First-principles data

According to GGA-PBEsol, InGaAl2NP3 [Cm] has an energy of mixing from In2Al2NP3 and Ga2Al2NP3 in the P3m1 structure of -2.243 meV/atom. According to HSE, ordered In1.5Ga0.5Al2NP3 [Cm] (remark: doubtful: it includes the strain energy of another functional's geometry) has an energy of mixing from In2Al2NP3 and Ga2Al2NP3 in the P3m1 structure of 38.48 meV/atom.